DFT results

Ru$_{4}$Ag$_{2}$Cu$_{5}$Ni (space group Cm) by DFT-r2SCAN (remark: doubtful: it includes the strain energy of another functional's geometry) => energy of mixing from Ru2AgCu3 and Ru2AgNi3 in the Amm2 structure 9.588 meV/atom